Computed values

compound  case  method  remark  isotropic ⁶⁹Ga hyperfine coupling a [MHz]  axial ⁶⁹Ga hyperfine coupling b (A∥ = a + 2b) [MHz]
wurtzite GaN  nearest-neighbor S_N–Fe_Ga pair, charge 0, spin 2, about Cs symmetry, nucleus: Ga with 4 N at 1.90 to 1.97 Å, 3.27 Å from the atom with the most spin, mean of 2 alike  hybrid DFT (HSE06)  the isotropic part lacks core polarization  8.84  0.71
monoclinic Ga2O3  Se_O center, charge +3, spin 1/2, on the O site with 3 Ga at a mean 1.91 Å, about C1 symmetry, nucleus: Ga with 5 O at 1.89 to 2.03 Å and 1 Se at 2.63 Å, 2.63 Å from the atom with the most spin  DD-PBE0 on HSE06 geometries  this charge is never the stable one; the isotropic part lacks core polarization  -31.1  6.88